| formula | symmetry | system | method | remark | result |
|---|---|---|---|---|---|
| tetragonal F4H2KMg2Na | No. 123 | - | HSE06 hybrid DFT | - | computed bandgap 6.17 eV |
| orthorhombic HfO12Ti5 | No. 65 | (100) surface | r2SCAN meta-GGA | - | IP 7.61 eV |
| MgAl3NOF12 | R3m | - | a learned potential, harmonic, on a structure that the potential relaxed and DFT didn't | - | lowest zone-center optical phonon frequency (MLIP, imaginary shown as negative) 57 1/cm; MLIP highest zone-center phonon frequency without the non-analytical correction 2423 1/cm; minimum phonon frequency over cell-doubling q-points with a machine-learned interatomic potential (negative values denote imaginary frequencies) 42 1/cm; largest imaginary phonon frequency from a machine-learning potential (given as negative, 0 if none) 0 1/cm; phonon ω_max (MLIP) 2428 1/cm; mean phonon frequency ⟨ω⟩ (MLIP) 387 1/cm |
| monoclinic CsSm5Te8 | No. 12 | - | HSE06 hybrid DFT | without spin-orbit coupling | hole Fermi surface complexity factor (HSE06) 1.6; smallest principal hole effective mass (HSE06) 0.43 m0; HSE06 hole effective mass along the heaviest direction 1.44 m0; smallest HSE06 direct gap between the top two valence bands near the band edge 0.00 eV; assured hole Fermi surface complexity factor (HSE06) 1.6; assured DOS mass md* for holes from HSE06 0.87 m0 |
| hexagonal Al3KP4Sn | No. 186 | - | HSE06 hybrid DFT | - | computed smallest direct gap 2.11 eV |
| hexagonal close-packed Zr | - | - | r2SCAN meta-GGA | - | formation energy from the elements 0.01 eV/atom |
| monoclinic Rb3ScSe6Y2 | No. 12 | - | r2SCAN with the gap of HSE06, with independent particles | - | film k at 193 nm 1.30; real part of the film's complex refractive index at 193 nm 2.23 |
| tetragonal NbTe7Zr2 | No. 139 | (110) surface | r2SCAN+rVV10 | - | specific surface energy 0.73 J/m2 |
| monoclinic O42Pt13V8 | No. 12 | temperature: 300, grain: 50 | r2SCAN+U | - | relative weight of four-phonon processes in the scattering of heat-conducting phonons at 300 K (r2SCAN+U Boltzmann transport) 4.1 %; r2SCAN+U BTE phonon MFP at 50% thermal conductivity accumulation at 300 K 128.4 nm |
| 2H-CuO2Sc | - | temperature: 300 | r2SCAN meta-GGA | - | largest eigenvalue of κ_lat (r2SCAN, phonon BTE, T = 300 K) 33.94 W/mK; average lattice thermal conductivity κL at 300 K without isotope scattering (Boltzmann transport equation, r2SCAN) 25.88 W/mK; four-phonon scattering fraction for heat-carrying modes at 300 K from the Boltzmann transport equation with r2SCAN 11.5 %; phonon MFP at 50% of cumulative κL at 300 K from the Boltzmann transport equation with r2SCAN 102.7 nm; lattice thermal conductivity along the c axis at 300 K (BTE, r2SCAN) 33.94 W/mK |
| PbPtSe3 | Pnma | temperature: 600, bands: hse06, carriers: electrons, doping: 19 | r2SCAN's bands fitted to HSE06's (with spin-orbit coupling) | - | HSE06 band gap of the underlying bands, including spin–orbit coupling 0.47 eV |
| rhombohedral Al2MgS4 | No. 166 | - | r2SCAN with the gap of HSE06, with independent particles | - | maximum principal long-wavelength index of refraction 2.23; WDD single-effective-oscillator energy Eo 7.4 eV |
| Sr2AuO3 | C2/m | - | r2SCAN+rVV10 | - | crystallographic density Dx 7.33 g/cc; energy relative to competing phases 57 meV per atom; E_coh 4.84 eV/atom |
| monoclinic CdI6Sn2 | No. 12 | - | r2SCAN+rVV10 | - | bulk modulus K 20 GPa |
| LiInSb4 | F222 | - | r2SCAN+rVV10 | - | volume per atom 30.7 Å^3/atom |
| tetragonal AgBe3Cu4 | No. 123 | - | a learned potential, harmonic, on a structure that the potential relaxed and DFT didn't | - | lowest zone-center optical phonon frequency (MLIP, imaginary shown as negative) 86 1/cm; MLIP highest zone-center phonon frequency without the non-analytical correction 446 1/cm; minimum phonon frequency over cell-doubling q-points with a machine-learned interatomic potential (negative values denote imaginary frequencies) 49 1/cm; largest imaginary phonon frequency from a machine-learning potential (given as negative, 0 if none) 0 1/cm; phonon ω_max (MLIP) 456 1/cm; mean phonon frequency ⟨ω⟩ (MLIP) 249 1/cm |